Task: estimate the rev-vdW-DF2 result for the band of the Si-O stretch of OH bonded to Si and Zn (one mode per cell) at the reacting site after the step Zn-O-H* + Hf(NMe2)4 → Zn-O-Hf(NMe2)3* + HNMe2 (earlier: ZnMe2 binds at O-H and loses Me as CH4, then H2O replaces the grafted group's Me with OH, releasing CH4) on α-cristobalite SiO2(101) with 4.9 single silanols per nm² (1.6 nm² cell) (remark: the product may have lower forms).
Answer: average length of the stretching bonds 1.678 Å